Computed values

With RPBE, we obtain for P substituting for Si at the Σ5 (310)[001] symmetric tilt grain boundary in fluorite CoSi2 (GB solute coverage = 1.12 atoms nm⁻²) (remark: not checked against measurements; a lower structure may exist) a segregation energy from the same sort of site in bulk CoSi2 (negative if bound) (most stable site) of -0.56 eV.